{"formula": "Ag2EuGeSe4", "sg": "I222", "xc": "r2SCAN+rVV10", "electron density-of-states effective mass [m_e]": 0.49, "conduction band effective density of states Nc at room temperature [cm^-3]": 8.7e+18, "energy of the next same-spin conduction band above the lowest conduction band [eV]": 0.02, "effective mass of a hole (m*h) [m_e]": 1.3, "density-of-states mass md* for holes [m_e]": 0.85, "effective density of states in the valence band at room temperature [cm^-3]": 2e+19}
{"formula": "Ga2Mg2SSe4", "sg": "P-3m1", "xc": "r2SCAN+rVV10", "dE_g/dP [meV/GPa]": 59.7, "calculated volume deformation potential of the band gap aV [eV]": -2.30, "calculated direct-gap volume deformation potential aV [eV]": -2.30, "bulk modulus −V(∂P/∂V) [GPa]": 38.6}
{"formula": "AgSb2Se4", "sg": "C2/m", "xc": "r2SCAN+rVV10", "4d-projected electron count per Ag site in the occupied bands": 9.8, "occupied Ag 4d band center relative to the Fermi level [eV]": -3.92, "5s-projected electron count per Sb site in the occupied bands": 1.9, "occupied Sb 5s band center relative to the Fermi level [eV]": -8.66, "5p-projected electron count per Sb site in the occupied bands": 2.5, "4p-projected electron count per Se site in the occupied bands": 4.5}
{"formula": "ScRuGe", "sg": "P-62m", "xc": "r²SCAN", "4p-projected electron count per Ge site in the occupied bands": 3.0, "occupied Ge 4p band center relative to the Fermi level [eV]": -3.35}
{"formula": "Ag2IrSn8", "sg": "P-1", "xc": "r²SCAN", "ρ × λ (worst axis) [×10⁻¹⁶ Ω m²]": 32.5}
{"formula": "TbFe2Si2", "sg": "I4/mmm", "xc": "r²SCAN", "perceptual lightness L*": 73, "CIELAB a*": 0.00, "b*": 6, "CIE 1976 a,b chroma": 6}
{"formula": "Rb3S2Te", "sg": "P-62m", "xc": "r2SCAN+rVV10", "valence-band hole effective mass within the ab plane [m_e]": 14, "hole effective mass along the c axis [m_e]": 0.60}
{"formula": "H2Np2SSe", "sg": "P-3m1", "xc": "r2SCAN shifted to the HSE06 gap", "calculated absorption onset relative to the band gap [eV]": 0.02, "E_onset (direct absorption, α = 10/μm) [eV]": 1.91, "absorption coefficient at 589 nm from direct transitions [per μm]": 16, "ideal PCE at 0.5 μm absorber thickness (direct transitions only) [%]": 32.7}
{"formula": "C14H10N4O6Zn", "sg": "P-1", "xc": "r2SCAN+rVV10 shifted to the HSE06 gap", "refractive index at 589 nm in a direction 49° from the a axis": 1.47, "n(589 nm) at 37° from c": 1.80, "refractive index at 589 nm in a direction 42° from the a axis": 2.05}
{"formula": "CuKS2SeTi", "sg": "P21/m", "xc": "r²SCAN", "4p-projected electron count per Se site in the occupied bands": 4.8, "occupied Se 4p band center relative to the Fermi level [eV]": -3.47, "3p-projected electron count per S site in the occupied bands": 4.8, "occupied S 3p band center relative to the Fermi level [eV]": -3.57}
{"formula": "Br2Cs2I4Nb", "sg": "I4/mmm", "xc": "r2SCAN+rVV10", "distance to the convex hull [meV atom⁻¹]": 0.0, "cohesion energy [eV/atom]": 3.21, "mass per unit volume [g/cm3]": 4.75, "E_form (SOC) [eV/atom]": -1.302}
{"formula": "F4FeSb", "sg": "C2/m", "xc": "r2SCAN+U", "avg. Bader vol. (Fe) [Å3]": 11.2, "avg. Bader vol. (Sb) [Å3]": 21.5, "avg. Bader vol. (F) [Å3]": 15.3}